Computed values

When MnFe₆Ga (#187) is calculated with r2SCAN, the spectral position of the reflectivity minimum is 700 nm and the reflectance at the dip is 56 %.

We ran r2SCAN on Ti₃Ir₂In₃ (#189) and found that its 3d orbital population per Ti atom (occupied states) is 2.8, its mean energy of the filled titanium 3d states measured from the Fermi level is -2.35 eV, its 5d orbital population per Ir atom (occupied states) is 8.0, its mean energy of the filled iridium 5d states measured from the Fermi level is -3.48 eV, its 5s orbital population per In atom (occupied states) is 1.1 and its mean energy of the filled indium 5s states measured from the Fermi level is -6.45 eV.

When Sc₂RhGe (#11) is calculated with r2SCAN (remark: metallic, and in good metals electrons carry most of the heat), the bulk/shear modulus ratio is 2.44, the longitudinal sound velocity is 5.11 km s⁻¹, the shear-wave speed cs is 2.63 km s⁻¹, the average acoustic velocity is 2.95 km s⁻¹, the Debye temp. is 333 K and the minimal lattice thermal conductivity (k_min) is 0.83 W/mK.

When PdV₂O₆ (#12) is calculated with r2SCAN, the electron effective mass along a direction 18° from [001] is 0.85 m₀, the electron eff. mass (18° off the (100) normal) is 2.5 m₀ and the electron effective mass along b is 3.3 m₀.